Computed values

Zr3TiN4 (zirconium titanium nitride) (R-3m, rhombohedral)
functional: isotropic Eliashberg theory in r2SCAN
superconducting temperature by isotropic Eliashberg theory in r2SCAN, with any correction for spin-orbit coupling: 13.1 K

stannite CuZn2GaSe4 (I-42m, tetragonal)
functional: TASK
calculated excess of the least direct gap over the band gap in TASK: 0.00 eV

aluminum telluride (Cc, monoclinic)
functional: Boltzmann equation in r2SCAN
share of the lattice thermal conductivity that is tunnelling between modes at 300 K by the Boltzmann equation in r2SCAN: 1.59 %
ratio of the best direction's lattice thermal conductivity to the worst's at 300 K by the Boltzmann equation in r2SCAN: 1.59
lattice thermal conductivity in its worst direction at 300 K by the Boltzmann equation in r2SCAN: 2.68 W/(m K)
mean width of the phonons, as a share of their frequency, at 300 K by the Boltzmann equation in r2SCAN: 0.85 %
mean lattice thermal conductivity at 300 K by the Boltzmann equation in r2SCAN: 3.27 W/(m K)

AcIr2In2 intermetallic (P4/nmm, tetragonal), (101) facet
functional: r2SCAN+rVV10
work function: 3.21 eV

In2SbAs (I-42d, tetragonal)
functional: r2SCAN+rVV10
volume: 31.2 Å³/atom

AlSiCN (Pmn2_1, orthorhombic), temperature: 300
functional: r²SCAN
lattice thermal conductivity along c at 300 K by the Boltzmann equation in r2SCAN: 234.45 W/(m K)

LiTa3O8 (C2/c)
functional: r²SCAN
shear modulus: 69 GPa
Young's modulus: 174 GPa

ThZr4 intermetallic (I4/m, tetragonal)
functional: the Boltzmann equation for a metal (on r2SCAN's electron-phonon coupling, with PBEsol's spin-orbit correction)
mean free path of electrons at 300 K in r2SCAN, with any correction for spin-orbit coupling: 1.6 nm
phonon-limited resistivity at 300 K in r2SCAN, with any correction for spin-orbit coupling: 87.08 μΩ cm
resistivity at 300 K of a square wire 8 nm wide in r2SCAN, with any correction for spin-orbit coupling: 95.2 μΩ cm
Drude lifetime of the electrons at 300 K: 4.4 fs
ratio of the highest to the lowest resistivity by direction in r2SCAN, with any correction for spin-orbit coupling: 1.09
phonon-limited resistivity at 300 K along the best direction in r2SCAN, with any correction for spin-orbit coupling: 82.43 μΩ cm